formula  space group  theory  energy of formation [eV per atom]
tetragonal ScCu3  I4/mmm  DFT-r2SCAN  -0.15